[r2SCAN] Co4CrFe2Pt9 (P4/mmm, no. 123), (113) surface plane: surface energy = 1.95 J/m2
[HSE06] RaHgTe2 (I4/mcm): calculated least direct gap = 1.52 eV